Calculated properties

optPBE-vdW gives HgZnSSe (R3m) (-1.5% biaxial strain in the (0001) plane) a minimum optical phonon frequency ω<sub>min</sub> at the Γ point (imaginary modes negative) of 16.02 cm⁻¹.
DFT (r2SCAN) gives Zr<sub>2</sub>NiSi<sub>2</sub> (P4/mbm, No. 127) a mean atomic volume of 16.1 Å3/atom.
N12 gives Cd3Hg2S4Te (Imm2) (+3% biaxial strain in the (100) plane) a minimum optical phonon frequency ω<sub>min</sub> at the Γ point (imaginary modes negative) of 13.12 cm⁻¹.
hybrid DFT (HSE06) predicts that Ag<sub>2</sub>Au (Immm, No. 71) has a theoretical band gap of 0.00 eV.
SCAN+rVV10 gives ordered Hf<sub>0.5</sub>Zr<sub>0.5</sub>RuAs (P-4m2, No. 115) a ΔE<sub>f</sub> of -0.68 eV atom⁻¹.
DFT-PBEsol predicts that Ti<sub>2</sub>CrH<sub>2</sub> (I4/mmm, No. 139) has a theoretical band gap of 0.00 eV.
DFT-PBEsol predicts that SrAs<sub>2</sub>O<sub>6</sub> (P-31m, No. 162) has a mean atomic volume of 12.5 Å3/atom.
hybrid DFT (HSE06) predicts that InGa3Al2P6 (Cm) (remark: without LO-TO splitting) has a maximum zone-center phonon frequency (no LO-TO splitting) of 447 cm⁻¹.